According to rev-vdW-DF2//r2SCAN+rVV10, the reaction (O)2Zr(C5H5)(NMe2)* + H2O → (O)2Zr(C5H5)(OH)* + HNMe2 (co-reactant's ligand exchange; following O-H* + ZrCp(NMe2)3 → O-Zr(C5H5)(NMe2)2* + HNMe2 and then O-H* + O-Zr(C5H5)(NMe2)2* → (O)2Zr(C5H5)(NMe2)* + HNMe2; the grafted Zr is bonded to two O of the surface) on a-SiO2 surface with an areal OH density of 4.1 × 10¹⁴ cm⁻² (simulation cell of area 1.45 nm²) (remark: not checked against measurements; one patch of a glass that a learned potential made; the reference surface relaxed to a lower form) has a reactant adsorption energy (negative if bound) of -0.67 eV, a final-state energy with the by-product desorbed, referenced to the isolated reactants of -0.28 eV, a final-state energy with the by-product desorbed, referenced to the isolated reactants (best site found) of -0.28 eV, a ΔE (separated reactants → adsorbed products, before desorption) of -0.93 eV and an energy of desorption of the volatile reaction product of 0.65 eV.